DFT results

Calculations on Ga₅NP₄ [R3m, No. 160] with GFN1-xTB (tight binding) yield an average volume per atom of 20.7 Å3/atom.
Calculations on lutetium indium gallium nitride (LuIn₂Ga₂N₅) [Imm2, No. 44] with DFT (PBEsol) (remark: doubtful) yield a static εr of 12.7.
With DFT (PBEsol), we obtain for Cd₂Zn₄Se₄STe [P1, No. 1] (in the unit cell of Mg₂Zn₄Se₄STe) (remark: doubtful) a static εr of 10.2.
With revM11, we obtain for isokite (CaMgPO₄F) (+3.38% [100]/[010] shear strain) a computed direct band gap of 13.56 eV.
Calculations on vanadium iridium carbide (V₂IrC) [R3m, No. 160] with SOGGA (remark: doubtful: it includes the strain energy of another functional's geometry) yield a formation energy per atom of -0.58 eV/atom.
With DFT (PBEsol), we obtain for intermetallic Pd₉CdIn₂ [P3̄m1, No. 164] a mean density of states in a window of roughly ±0.4 eV centred on EF of 0.838 states/eV per atom.
Calculations on strontium calcium sulfide (Sr₂CaS₃) [P3̄m1, No. 164] with DD-RSH-CAM yield a computed bandgap of 4.04 eV.
Calculations on intermetallic Co₃Al₂ [R3̄m, No. 166] with r²SCAN+rVV10 yield a net magnetic moment μ of 0.70 μB per atom.
With DFT (PBEsol), we obtain for ordered In₀.₅Ga₀.₅ [P6̄m2, No. 187] an average volume per atom of 22.2 Å3/atom.
With DFT-LDA, we obtain for A15 Mo₃Al a formation energy per atom of -0.26 eV/atom.
With B3LYP, we obtain for Ga₄NP₂As [Pmm2, No. 25] a computed bandgap of 1.41 eV.
Calculations on gold silver indium antimonide (Au₂Ag₈InSb) [C2/m, No. 12] with DFT (r2SCAN) (remark: without LO-TO splitting) yield a highest phonon wavenumber at q = 0 (without LO–TO splitting) of 153 cm-1.
Calculations on SnIn2Se4 [R-3m] with rVV10 yield a computed bandgap of 0.00 eV.
With r²SCAN+SOC, we obtain for ordered Rb₀.₅Li₀.₅Br [Immm, No. 71] (-1.5% axial strain in the [100] direction) a computed direct band gap of 4.843 eV.
Calculations on CdSiBr₆ [R3̄, No. 148] with optB88-vdW yield an average volume per atom of 27.1 Å3/atom.
Calculations on CoGe₂ (cobalt digermanide) [Cmce, No. 64] (biaxially strained by +3% in the (100) plane) with DFT-LDA yield an average volume per atom of 14.2 Å3/atom.
With hybrid DFT (HSE06), we obtain for L10 iron platinum [P4/mmm, No. 123] (external pressure of 6 GPa) a computed bandgap of 0.00 eV.
Calculations on CdZn3Hg2S5Se [Cm] (+3.6% biaxial strain in the (001) plane) with DFT (r2SCAN) yield a computed bandgap of 0.75 eV.
Calculations on Ba₃BeN₂Se [P4/mmm, No. 123] with DFT (r2SCAN) yield a formation energy per atom of -1.07 eV/atom.
Calculations on magnesium aluminum selenide (MgAl₂Se₄) [P4̄2m, No. 111] with PET-OMAD-S (machine-learned potential) (remark: without LO-TO splitting) yield a highest phonon wavenumber at q = 0 (without LO–TO splitting) of 406 cm-1.
Calculations on ordered ScSi₀.₅Ge₀.₅ [Amm2, No. 38] (+1.12% [010]/[001] shear strain) with hybrid DFT (HSE06) (remark: without LO-TO splitting) yield a highest phonon wavenumber at q = 0 (without LO–TO splitting) of 339 cm-1.
Calculations on CuIn2PSe2 [I-4m2] (at 4 GPa) with WC yield a lowest ω_opt(Γ) (< 0 if imaginary) of 33.20 cm-1.
With DFT (r2SCAN), we obtain for IrSb3 [Im-3] (-0.8% biaxial strain in the (111) plane) an E_strained − E_unstrained of 2.137 meV per atom and an average in-plane normal stress (+ tensile, − compressive) of -1.710 GPa.
Calculations on K₅NCl₂ [R3̄m, No. 166] with DFT (PBEsol) yield a formation energy per atom of -0.75 eV/atom.